Simulation summary

Task: estimate the r2SCAN result for B2 TiTc.
Answer: density 8.20 g/cm³, energy above competing phases -48 meV/atom, cohesive energy 6.00 eV/atom and states at Fermi level 0.79 per eV per atom